First-principles data

We ran HSE06 hybrid DFT on orthorhombic Ca$_{4}$OS$_{3}$ in Pmn2$_{1}$ and found that its theoretical minimum direct band gap is 3.90 eV.
We ran r2SCAN+rVV10 on a RuB$_{2}$(100)/TiS$_{2}$(0001) stack and found that its shortest nearest-neighbor distance across the interface is 1.97 Å and its dipole-induced potential shift at the interface is -0.701 eV.
When YMgSn2 in I-42m is calculated with r2SCAN meta-GGA, the formation enthalpy is -0.56 eV atom⁻¹.
When P42/mnm MgF2(110) on Pnma Ca3SiO(001) is calculated with r2SCAN+rVV10 with HSE06 band edges, the valence band offset (MgF$_{2}$ relative to Ca$_{3}$SiO) is -8.18 eV and the conduction band offset (MgF$_{2}$ relative to Ca$_{3}$SiO) is 0.898 eV.
We ran r2SCAN+rVV10 on a Cr$_{5}$B$_{3}$(001)/Bi$_{2}$Te$_{3}$(0001) stack (remark: this method failed a lab check: work of separation) and found that its work of separation W$_{sep}$ is 2.71 J/m².
When PbI$_{2}$/WS$_{2}$ bilayer is calculated with r2SCAN+rVV10 with HSE06 band edges (remark: this method failed a lab check: barrier for holes), the valence band offset (WS$_{2}$ relative to PbI$_{2}$) is 0.941 eV.
We ran HSE06 with spin–orbit coupling on Al0.0625Ga0.9375As0.5P0.375Sb0.125/Al0.375Ga0.625As0.8125Sb0.1875 on GaAs(001) and found that its conduction band offset (Al$_{0.375}$Ga$_{0.625}$As$_{0.8125}$Sb$_{0.1875}$ relative to Al$_{0.0625}$Ga$_{0.9375}$As$_{0.5}$P$_{0.375}$Sb$_{0.125}$) is 0.0720 eV, its valence band offset (Al$_{0.0625}$Ga$_{0.9375}$As$_{0.5}$P$_{0.375}$Sb$_{0.125}$ relative to Al$_{0.375}$Ga$_{0.625}$As$_{0.8125}$Sb$_{0.1875}$) is -0.101 eV, its theoretical E$_{g}$(Al$_{0.0625}$Ga$_{0.9375}$As$_{0.5}$P$_{0.375}$Sb$_{0.125}$) is 1.52 eV and its theoretical E$_{g}$(Al$_{0.375}$Ga$_{0.625}$As$_{0.8125}$Sb$_{0.1875}$) is 1.49 eV.
When a LaNi$_{2}$(111)/Cu(111) stack is calculated with r2SCAN+rVV10, the work of separation W$_{sep}$ is 2.76 J/m², the shortest nearest-neighbor distance across the interface is 2.54 Å and the Φ(LaNi$_{2}$) − Φ(Cu) is -1.52 eV.
When a LaSe(100)/SrS(100) stack is calculated with r2SCAN+rVV10 (remark: this method failed a lab check: work of separation), the work of separation W$_{sep}$ is 1.23 J/m².
We ran r2SCAN+rVV10 on a Pd(100)/TiO$_{2}$(112) (I4$_{1}$/amd) stack (remark: this method failed a lab check: work of separation) and found that its work of separation W$_{sep}$ is 1.03 J/m².
When an InGaN$_{2}$(010) [wurtzite (10-10)]/Si(100) stack, lattice match 2 is calculated with r2SCAN+rVV10, the work of separation W$_{sep}$ is 2.28 J/m², the shortest nearest-neighbor distance across the interface is 1.78 Å and the dipole-induced potential shift at the interface is -0.548 eV.
We ran r2SCAN+rVV10 on Fm-3m Au(100) on P4/nmm PrOCl(001) and found that its shortest nearest-neighbor distance across the interface is 2.87 Å and its dipole-induced potential shift at the interface is 0.617 eV.